Computed values

Compound & Case & Method & Remark & ΔE_elec(singlet − triplet) [eV] \\
\hline
gaseous RhMeF2 & name: difluoro(methyl)rhodium & ωB97M-V//ωB97X-D3(BJ) & the singlet is spin-contaminated, so the true gap is probably about twice this & 0.35 \\
gaseous Ru(Me-amd)⁺ & triplet, cation of: (N,N'-dimethylacetamidinato)ruthenium & PBE0-D3(BJ)//ωB97X-D3(BJ) & the singlet is spin-contaminated, so the true gap is probably about twice this & 0.31 \\
gaseous MoOF⁻ & triplet, anion of: fluorooxomolybdenum & r²SCAN-D4//ωB97X-D3(BJ) & the singlet is spin-contaminated, so the true gap is probably about twice this & 0.14 \\
gaseous WMe3⁺ & triplet, cation of: trimethyltungsten & r²SCAN-D4//ωB97X-D3(BJ) & the singlet is spin-contaminated, so the true gap may differ much; a ground state's spin is unsure & 0.10 \\
gaseous WH2Cl2 & name: dichlorodihydridotungsten & r²SCAN-D4//ωB97X-D3(BJ) & the singlet is spin-contaminated, so the true gap is probably about twice this & 0.30 \\
gaseous Al(AsH3)⁻ & triplet, anion of: (arsine)aluminium & B2GP-PLYP-D3(BJ)//ωB97X-D3(BJ) & the singlet is spin-contaminated, so the true gap is probably about twice this & 0.12 \\
gaseous TiCp(OMe) & name: (cyclopentadienyl)(methoxo)titanium & ωB97M-V//ωB97X-D3(BJ) & the singlet is spin-contaminated, so the true gap is probably about twice this & 0.29 \\
gaseous MoCl3(NCMe)2⁺ & triplet, cation of: bis(acetonitrile)trichloromolybdenum & r²SCAN-D4//ωB97X-D3(BJ) & the singlet is spin-contaminated, so the true gap is probably about twice this & 0.35 \\
gaseous PtF2 & name: platinum difluoride & B2GP-PLYP-D3(BJ)//ωB97X-D3(BJ) & the singlet is spin-contaminated, so the true gap is probably about twice this & 0.40 \\
gaseous Ti(NH2)⁻ & triplet, anion of: amidotitanium & PBE0-D3(BJ)//ωB97X-D3(BJ) & the singlet is spin-contaminated, so the true gap is probably about twice this & 0.43 \\
gaseous RhO3⁻ & triplet, anion of: rhodium trioxide & r²SCAN-D4//ωB97X-D3(BJ) & the singlet is spin-contaminated, so the true gap is probably about twice this & 0.33 \\
gaseous Si(SiH3)⁻ & triplet, anion of: (silyl)silicon & B2GP-PLYP-D3(BJ)//ωB97X-D3(BJ) & the singlet is spin-contaminated, so the true gap is probably about twice this & 0.23 \\
gaseous TaMe2⁺ & triplet, cation of: dimethyltantalum & ωB97M-V//ωB97X-D3(BJ) & the singlet is spin-contaminated, so the true gap is probably about twice this & 0.10 \\
gaseous Mo(NtBu)Br⁻ & triplet, anion of: bromo(tert-butylimido)molybdenum & PBE0-D3(BJ)//ωB97X-D3(BJ) & the singlet is spin-contaminated, so the true gap is probably about twice this & 0.29 \\
gaseous TiF2(NH3) & name: amminedifluorotitanium & B2GP-PLYP-D3(BJ)//ωB97X-D3(BJ) & the singlet is spin-contaminated, so the true gap is probably about twice this & 0.30 \\
gaseous SeS & name: selenium monosulfide & ωB97M-V//ωB97X-D3(BJ) & the singlet is spin-contaminated, so the true gap is probably about twice this & 0.25 \\
gaseous ReBr4⁺ & triplet, cation of: rhenium tetrabromide & PBE0-D3(BJ)//ωB97X-D3(BJ) & the singlet is spin-contaminated, so the true gap is probably about twice this & 0.27 \\
gaseous Mo(NtBu) & name: (tert-butylimido)molybdenum & ωB97M-V//ωB97X-D3(BJ) & the singlet is spin-contaminated, so the true gap is probably about twice this; a ground state's spin is unsure & 0.46 \\
gaseous Mo(C4H6) & name: (butadiene)molybdenum & ωB97M-V//ωB97X-D3(BJ) & the singlet is spin-contaminated, so the true gap is probably about twice this; a ground state's spin is unsure & 0.26 \\
gaseous Rh(OMe) & name: methoxorhodium & PBE0-D3(BJ)//ωB97X-D3(BJ) & the singlet is spin-contaminated, so the true gap may differ much & 0.23 \\
gaseous RhF5 & name: rhodium pentafluoride & r²SCAN-D4//ωB97X-D3(BJ) & the singlet is spin-contaminated, so the true gap is probably about twice this & 0.23 \\
gaseous WOCl⁻ & triplet, anion of: chlorooxotungsten & r²SCAN-D4//ωB97X-D3(BJ) & the singlet is spin-contaminated, so the true gap is probably about twice this; a ground state's spin is unsure & -0.07 \\
gaseous Ta(SH)2⁻ & triplet, anion of: bis(sulfanyl)tantalum & ωB97M-V//ωB97X-D3(BJ) & the singlet is spin-contaminated, so the true gap is probably about twice this; a ground state's spin is unsure & 0.30 \\
gaseous MoClBr2⁺ & triplet, cation of: dibromochloromolybdenum & ωB97M-V//ωB97X-D3(BJ) & the singlet is spin-contaminated, so the true gap is probably about twice this & 0.22 \\